Computed values

GGA-PBEsol run on hexagonal close-packed Ni finished: DOS near EF (about ±0.2 eV) = 2.007 states/eV per atom, spin polarization P close to the Fermi level = -83.11 %, largest on-site spin moment = 0.599 μ_B [measured: Ni (fcc, Fm-3m): ordered moment 0.6 μB (for Ni, 0 K, neutron diffraction)]